When orthorhombic In₇NP₆ (Imm2, No. 44) is calculated with r²SCAN+D3(BJ), the theoretical gap between filled and empty levels is 0.140 eV. We ran r²SCAN+D3(BJ) on a Pb-for-In substitution (Pb_In) in hexagonal ordered In₀.₅Ga₀.₅Se₀.₅Te₀.₅ (P6₃mc, No. 186) (site fraction 1/8) (remark: doubtful: the moment doesn't fit the electron count, so bands are partly filled on this k-mesh) and found that its theoretical gap between filled and empty levels is 0.000 eV. When a Ni-for-Cu substitution (Ni_Cu) in monoclinic Cu₂CrGaO₄ (C2/m, No. 12) (site fraction 1/8) is calculated with DD-r²SCANH, the theoretical gap between filled and empty levels is 1.782 eV, the net spin moment of the cell is 1 μB and the largest spin moment on one atom is 2.601 μB. When a neutral P vacancy (site 6 of 8) in InGa2Al5P8 (Pm) (32-atom cell) is calculated with HSE06, the theoretical gap between filled and empty levels is 0.000 eV. When BaSi2 (P4332) is calculated with LDA, the theoretical gap between filled and empty levels is 0.038 eV. We ran HSE06 on cubic Mn₂CoAl (F-43m, No. 216) (remark: doubtful: the moment doesn't fit the electron count, so bands are partly filled on this k-mesh) and found that its theoretical gap between filled and empty levels is 0.000 eV and its largest spin moment on one atom is 3.737 μB. When triclinic Y₃Sc₂AlPN₅ (P1, No. 1) (pair in the close arrangement) is calculated with HSE06, the theoretical gap between filled and empty levels is 0.000 eV. When a neutral V-on-S antisite in Na2SVO4F3 (P-1) (44-atom cell) is calculated with CAM-B3LYP, the theoretical gap between filled and empty levels is 4.672 eV, the net spin moment of the cell is 7 μB and the largest spin moment on one atom is 1.627 μB. When cubic Ba₂FeTaO₆ (barium iron tantalate) (Fm-3m, No. 225) is calculated with LDA (remark: not the ground state; doubtful: the moment doesn't fit the electron count, so bands are partly filled on this k-mesh), the theoretical gap between filled and empty levels is 0.000 eV. When a W-for-Ga substitution (W_Ga) in GaAs (gallium arsenide) (site fraction 1/16) is calculated with LDA, the theoretical gap between filled and empty levels is 0.000 eV. When a C-for-Se substitution (C_Se) in wurtzite magnesium selenide (site fraction 1/24) is calculated with HSE06, the theoretical gap between filled and empty levels is 1.653 eV and the net spin moment of the cell is 2 μB. When a Bi-for-Sn substitution (Bi_Sn) (7-fold site) in cubic Ru₃Sn₇ (Im-3m, No. 229) (site fraction 1/28) is calculated with r²SCAN-L, the theoretical gap between filled and empty levels is 0.000 eV.